Calculated properties

Task: estimate the HSE06 with spin–orbit coupling result for holes in Y2SnSe4 (No. 12).
Answer: Seebeck coefficient S at T = 300 K and doping concentration 1e+18 cm⁻³ 416 μV K⁻¹, Seebeck coefficient S at T = 300 K and doping concentration 1e+19 cm⁻³ 225 μV K⁻¹ and Seebeck coefficient S at T = 300 K and doping concentration 1e+20 cm⁻³ 78 μV K⁻¹

Task: estimate the r²SCAN with spin–orbit coupling result for holes in Ca3Ge2P4 (P21/c) (remark: The undoped crystal's own electrons and holes change the coefficient by 10 μV/K or more up to 10¹⁸ per cm³ at 900 K, and the second set's often at heavier doping and lower temperature too. Those values hang on the gap, and on giving electrons and holes the same relaxation time. r2SCAN usually makes a gap too narrow. HSE06 gives these bands a gap of 1.37 eV).
Answer: Seebeck coefficient S at T = 300 K and doping concentration 1e+18 cm⁻³ 446 μV K⁻¹, Seebeck coefficient S at T = 300 K and doping concentration 1e+19 cm⁻³ 252 μV K⁻¹, Seebeck coefficient S at T = 300 K and doping concentration 1e+20 cm⁻³ 90 μV K⁻¹ and Seebeck coefficient S at T = 300 K and doping concentration 1e+21 cm⁻³ 42 μV K⁻¹

Q: What does r²SCAN with spin–orbit coupling give for electron transport in Bi3SbO7 (No. 2)?
A: The Seebeck coefficient S at T = 300 K and doping concentration 1e+18 cm⁻³ is -558 μV K⁻¹, the Seebeck coefficient S at T = 300 K and doping concentration 1e+19 cm⁻³ is -362 μV K⁻¹, the Seebeck coefficient S at T = 300 K and doping concentration 1e+20 cm⁻³ is -177 μV K⁻¹ and the Seebeck coefficient S at T = 300 K and doping concentration 1e+21 cm⁻³ is -48 μV K⁻¹.

Q: What does r²SCAN with spin–orbit coupling give for electron transport in half-Heusler YPdSb (remark: The undoped crystal's own electrons and holes change the coefficient by 10 μV/K or more up to 10¹⁸ per cm³ at 300 K, up to 10²⁰ at 600 K and up to 10²⁰ at 900 K, and the second set's often at heavier doping and lower temperature too. Those values, of which some even have their sign reversed, hang on the gap, and on giving electrons and holes the same relaxation time. HSE06 gives these bands a gap of 0.34 eV)?
A: The Seebeck coefficient S at T = 300 K and doping concentration 1e+18 cm⁻³ is -280 μV K⁻¹, the Seebeck coefficient S at T = 300 K and doping concentration 1e+19 cm⁻³ is -392 μV K⁻¹, the Seebeck coefficient S at T = 300 K and doping concentration 1e+20 cm⁻³ is -203 μV K⁻¹ and the Seebeck coefficient S at T = 300 K and doping concentration 1e+21 cm⁻³ is -53 μV K⁻¹.

Q: What does r²SCAN with spin–orbit coupling give for holes in MgCdGe2P4 (I-4)?
A: The Seebeck coefficient S at T = 300 K and doping concentration 1e+18 cm⁻³ is 454 μV K⁻¹, the Seebeck coefficient S at T = 300 K and doping concentration 1e+19 cm⁻³ is 276 μV K⁻¹, the Seebeck coefficient S at T = 300 K and doping concentration 1e+20 cm⁻³ is 150 μV K⁻¹ and the Seebeck coefficient S at T = 300 K and doping concentration 1e+21 cm⁻³ is 62 μV K⁻¹.

Task: estimate the HSE06 with spin–orbit coupling result for electron transport in Sr2LaTaO6 (No. 14).
Answer: Seebeck coefficient S at T = 300 K and doping concentration 1e+18 cm⁻³ -471 μV K⁻¹, Seebeck coefficient S at T = 300 K and doping concentration 1e+19 cm⁻³ -277 μV K⁻¹, Seebeck coefficient S at T = 300 K and doping concentration 1e+20 cm⁻³ -114 μV K⁻¹ and Seebeck coefficient S at T = 300 K and doping concentration 1e+21 cm⁻³ -80 μV K⁻¹

Q: What does r²SCAN with spin–orbit coupling give for electron transport in trigonal lithium potassium sulfate?
A: The Seebeck coefficient S at T = 300 K and doping concentration 1e+18 cm⁻³ is -429 μV K⁻¹, the Seebeck coefficient S at T = 300 K and doping concentration 1e+19 cm⁻³ is -236 μV K⁻¹ and the Seebeck coefficient S at T = 300 K and doping concentration 1e+20 cm⁻³ is -82 μV K⁻¹.

Task: estimate the r²SCAN with spin–orbit coupling result for holes in Ag2MgInF7 weberite (remark: The holes are so heavy that they may hop rather than move in bands, which the calculation assumes).
Answer: Seebeck coefficient S at T = 300 K and doping concentration 1e+18 cm⁻³ 838 μV K⁻¹, Seebeck coefficient S at T = 300 K and doping concentration 1e+19 cm⁻³ 640 μV K⁻¹, Seebeck coefficient S at T = 300 K and doping concentration 1e+20 cm⁻³ 442 μV K⁻¹ and Seebeck coefficient S at T = 300 K and doping concentration 1e+21 cm⁻³ 243 μV K⁻¹

Task: estimate the HSE06 with spin–orbit coupling result for holes in titanite-type CaAlTaO5.
Answer: Seebeck coefficient S at T = 300 K and doping concentration 1e+18 cm⁻³ 688 μV K⁻¹, Seebeck coefficient S at T = 300 K and doping concentration 1e+19 cm⁻³ 490 μV K⁻¹, Seebeck coefficient S at T = 300 K and doping concentration 1e+20 cm⁻³ 295 μV K⁻¹ and Seebeck coefficient S at T = 300 K and doping concentration 1e+21 cm⁻³ 122 μV K⁻¹

Q: What does r²SCAN with spin–orbit coupling give for electron transport in Sr3Ga2N4 (No. 52)?
A: The Seebeck coefficient S at T = 300 K and doping concentration 1e+18 cm⁻³ is -329 μV K⁻¹, the Seebeck coefficient S at T = 300 K and doping concentration 1e+19 cm⁻³ is -149 μV K⁻¹ and the Seebeck coefficient S at T = 300 K and doping concentration 1e+20 cm⁻³ is -41 μV K⁻¹.

Q: What does r²SCAN with spin–orbit coupling give for electrons in La2S3 (Pnma)?
A: The Seebeck coefficient S at T = 300 K and doping concentration 1e+18 cm⁻³ is -402 μV K⁻¹, the Seebeck coefficient S at T = 300 K and doping concentration 1e+19 cm⁻³ is -212 μV K⁻¹ and the Seebeck coefficient S at T = 300 K and doping concentration 1e+20 cm⁻³ is -68 μV K⁻¹.

Task: estimate the HSE06 with spin–orbit coupling result for electrons in K2TeS3 (P21/c).
Answer: Seebeck coefficient S at T = 300 K and doping concentration 1e+18 cm⁻³ -620 μV K⁻¹, Seebeck coefficient S at T = 300 K and doping concentration 1e+19 cm⁻³ -422 μV K⁻¹, Seebeck coefficient S at T = 300 K and doping concentration 1e+20 cm⁻³ -224 μV K⁻¹ and Seebeck coefficient S at T = 300 K and doping concentration 1e+21 cm⁻³ -26 μV K⁻¹

Q: What does HSE06 with spin–orbit coupling give for electron transport in magnesium molybdate (No. 15)?
A: The Seebeck coefficient S at T = 300 K and doping concentration 1e+18 cm⁻³ is -610 μV K⁻¹, the Seebeck coefficient S at T = 300 K and doping concentration 1e+19 cm⁻³ is -412 μV K⁻¹, the Seebeck coefficient S at T = 300 K and doping concentration 1e+20 cm⁻³ is -221 μV K⁻¹ and the Seebeck coefficient S at T = 300 K and doping concentration 1e+21 cm⁻³ is -71 μV K⁻¹.

Q: What does r²SCAN with spin–orbit coupling give for electrons in HgCdSe2 (Cm) (remark: The undoped crystal's own electrons and holes change the coefficient by 10 μV/K or more up to 10¹⁸ per cm³ at 600 K and up to 10¹⁹ at 900 K, and the second set's often at heavier doping and lower temperature too. Those values hang on the gap, and on giving electrons and holes the same relaxation time. r2SCAN usually makes a gap too narrow. HSE06 gives these bands a gap of 0.54 eV)?
A: The Seebeck coefficient S at T = 300 K and doping concentration 1e+18 cm⁻³ is -88 μV K⁻¹ and the Seebeck coefficient S at T = 300 K and doping concentration 1e+19 cm⁻³ is -40 μV K⁻¹.

Q: What does HSE06 with spin–orbit coupling give for electron transport in Ca2BN2F (No. 62)?
A: The Seebeck coefficient S at T = 300 K and doping concentration 1e+18 cm⁻³ is -405 μV K⁻¹, the Seebeck coefficient S at T = 300 K and doping concentration 1e+19 cm⁻³ is -216 μV K⁻¹, the Seebeck coefficient S at T = 300 K and doping concentration 1e+20 cm⁻³ is -96 μV K⁻¹ and the Seebeck coefficient S at T = 300 K and doping concentration 1e+21 cm⁻³ is -47 μV K⁻¹.

Task: estimate the r²SCAN with spin–orbit coupling result for holes in AgZnInSe3 (No. 8) (remark: The undoped crystal's own electrons and holes change the coefficient by 10 μV/K or more up to 10¹⁹ per cm³ at 600 K and up to 10¹⁹ at 900 K, and the second set's often at heavier doping and lower temperature too. Those values, of which some even have their sign reversed, hang on the gap, and on giving electrons and holes the same relaxation time. r2SCAN usually makes a gap too narrow. HSE06 gives these bands a gap of 0.93 eV).
Answer: Seebeck coefficient S at T = 300 K and doping concentration 1e+18 cm⁻³ 567 μV K⁻¹, Seebeck coefficient S at T = 300 K and doping concentration 1e+19 cm⁻³ 369 μV K⁻¹, Seebeck coefficient S at T = 300 K and doping concentration 1e+20 cm⁻³ 173 μV K⁻¹ and Seebeck coefficient S at T = 300 K and doping concentration 1e+21 cm⁻³ 31 μV K⁻¹